r²SCAN gives thorium hafnium oxide (Th3HfO8) [I-42m] a calculated min. direct gap of 5.27 eV.
HSE gives copper titanium iodide (Cu5Ti2I13) [P1] a calculated min. direct gap of 1.10 eV.
r²SCAN gives the Zr-In-Ga compound Zr5In3Ga [P63/mcm] a magnetization M of 0.0 μ_B/atom.
r²SCAN gives europium iridium boride (EuIr3B2) [P6/mmm] a cell volume per atom of 14 Å³ per atom.
r²SCAN gives SrCuH3 [Pm-3m] a magnetization M of 0.0 μ_B/atom.
r²SCAN predicts that Co2NbO6 [P-31m] has a cell volume per atom of 9 Å³ per atom.
a test of r²SCAN+U+rVV10's magnetic order (no splitting calculated) gives vanadium rhenium bromide (VReBr6) [R3] an average altermagnetic spin splitting (HSE06) of 0.000 eV.
HSE gives Sr3Pb2Ta4O15 [P-3c1] a calculated band gap of 4.3 eV.
r²SCAN+rVV10 predicts that Ga27CsGe25Te26 [P3] has a cell volume per atom of 32 Å³ per atom.
r²SCAN predicts that sodium cadmium germanide (Na2CdGe) [Cmcm] has a magnetization M of 0.0 μ_B/atom.
r²SCAN gives actinium manganese arsenide (AcMnAs2) [P4/nmm] a cell volume per atom of 24 Å³ per atom.
r²SCAN predicts that barium ruthenium oxide (BaRuO4) [Cc] has a maximum local magnetic moment of 0.77 μ_B, a μ_0M_s of 0.00 T and an energy of the lowest non-ferromagnetic order relative to the ferromagnetic state of -19 meV per magnetic atom.